Simulation summary

DFT-r2SCAN predicts that a neutral S vacancy in Ag$_4$CdGe$_2$S$_7$ in Cc (lattice site 4a (0.16 0.34 0.54), μ_S at the S-rich limit) has a unrelaxed formation energy of 2.33 eV and a change of net moment of 0.0 μB. DFT-r2SCAN gives a neutral Cu vacancy in CuGa$_3$P$_2$Se$_2$ in P$\bar{4}$m2 (copper-rich environment) a unrelaxed formation energy of 0.38 eV. DFT-r2SCAN predicts that a neutral O vacancy in theta-aluminium oxide (4i site at (0.5, 0, 0.76), O-rich conditions) has a unrelaxed formation energy of 7.12 eV and a change of net moment of 0.0 μB. DFT-r2SCAN predicts that a neutral In vacancy in LaNiIn in P$\bar{6}$2m (indium-rich environment) has a unrelaxed formation energy of 2.21 eV and a change of net moment of 0.0 μB.